Simulation summary

compound	symmetry	case	method	result
C₂HgN₂S₂	C2/m, no. 12	external pressure of 1.5 GPa	HSE06+D3	calculated band-gap energy 3.4 eV
Zr₄Si₂CN	P-3m1, no. 164	-	optB86b-vdW	average volume per atom 16 Å^3/atom